Computed values

4H-SiC (P63mc) with B on 2.08% of the Si sites (1.0×10²¹ cm⁻³), periodic array of neutral dopants, site beside 4 C (hexagonal), at the undoped r2SCAN lattice, a competing form, moved to the site beside 4 C (quasi-cubic), site symmetry 3m; DFT-r2SCAN (remark: not checked against measurements); energy relative to the preferred form with site symmetry 3m: 0.03 eV; mean nearest-neighbor distance of B: 1.763 Å; shortest nearest-neighbor distance of B: 1.756 Å; longest nearest-neighbor distance of B: 1.765 Å; displacement of B from the lattice site: 0.02 Å
gas-phase dissociation RuCp(allyl)⁺ → Ru(allyl) + Cp⁺; ωB97M-V//ωB97X-D3(BJ) (remark: not checked against measurements); dissociation energy at 0 K: 5.94 eV